Calculated properties

When Sr8Ga2Sn (C2/m) is calculated with r2SCAN, the elastic constant (C11) is 32.5 GPa, the elastic constant (C12) is 11.9 GPa, the elastic constant (C13) is 10.6 GPa, the elastic constant (C22) is 42.7 GPa, the elastic constant (C23) is 14.7 GPa and the elastic constant (C33) is 38.0 GPa. When C12H12N4O3 (P-1) is calculated with r2SCAN+rVV10, the elastic constant (C44) is 12.1 GPa, the elastic constant (C55) is 9.9 GPa, the elastic constant (C66) is 8.2 GPa, the elastic constant (C14) is -4.3 GPa, the elastic constant (C15) is 3.9 GPa and the elastic constant (C16) is -2.7 GPa. We ran r2SCAN on FeGa2SeS3 (P1) and found that its elastic constant (C11) is 64.4 GPa, its elastic constant (C12) is 33.3 GPa, its elastic constant (C13) is 38.4 GPa, its elastic constant (C22) is 69.6 GPa, its elastic constant (C23) is 36.5 GPa and its elastic constant (C33) is 68.3 GPa. When MgHf2Zr3N6 (C2/m) is calculated with r2SCAN, the elastic constant (C11) is 475 GPa, the elastic constant (C12) is 127 GPa, the elastic constant (C13) is 150 GPa, the elastic constant (C22) is 476 GPa, the elastic constant (C23) is 152 GPa and the elastic constant (C33) is 444 GPa.